compound & symmetry & system & functional & result \\
\hline
LaScO$_{3}$ & Imma, #74 & cell parameters taken from LaYO$_{3}$ & DFT (r2SCAN) & θ$_{D}$ from the mean sound velocity 353.2 K \\
BaLaAgSe$_{3}$ & P2$_{1}$/m, #11 & - & vdW-DF2 & median energy of optical transitions 4.788 eV \\
BaFeCoO6 & P312 & at 1.5 GPa & DFT-PBEsol & calculated E$_{g}$ 0.00 eV \\
ordered Mg$_{0.5}$Hg$_{0.25}$Cd$_{0.25}$Se & P3m1, #156 & - & DFT-PBEsol & cell volume per atom 27.4 Å³ per atom \\